Simulation summary

Within r2SCAN, Ba2CN2BrI (space group P1) (remark: doubtful) is found to have an electron effective mass of 0.46 mₑ.
CdHg5O6 (space group P-1) was studied in rev-vdW-DF2, where its electron effective mass equals 0.96 mₑ.
ordered SnSe0.625S0.375 (space group P1) was studied in rev-vdW-DF2, where its electron effective mass equals 0.20 mₑ.
Within PBEsol, Na5HClF3 (space group Cm) is found to have an electron effective mass of 0.68 mₑ.